At the DFT (r2SCAN) level, LaAl12 (I4/mmm) shows a distance between nearest aluminum atoms of 2.65 Å and a shortest La–Al bond length of 3.30 Å.
At the DFT (r2SCAN) level, YAg2Au8 (#12) shows a distance between nearest gold atoms of 2.88 Å, a shortest Ag–Au bond length of 2.89 Å and a shortest Y–Au bond length of 2.98 Å.
At the DFT (r2SCAN) level, Cm (Fm-3m) shows a nearest neighbours (Cm–Cm) of 3.54 Å.
At the r2SCAN+rVV10 level, C6H11N2O4P (#20) shows a shortest H–N bond length of 1.02 Å, a shortest C–H bond length of 1.09 Å, a shortest C–O bond length of 1.22 Å and a shortest H–P bond length of 1.40 Å.
According to DFT (r2SCAN), MgRuSi2 (#63) has a shortest Ru–Si bond length of 2.47 Å and a shortest Mg–Ru bond length of 2.60 Å.
According to DFT (r2SCAN), Ti4AgC3 (#194) has a shortest Ti–C bond length of 2.06 Å and a shortest Ti–Ag bond length of 2.96 Å.
At the r2SCAN+rVV10 level, Lu2ZnSe4 (#227) shows a shortest Zn–Se bond length of 2.47 Å and a shortest Lu–Se bond length of 2.78 Å.
At the DFT (r2SCAN) level, CaPtGe3 (#107) shows a shortest Pt–Ge bond length of 2.43 Å and a shortest Ca–Ge bond length of 3.28 Å.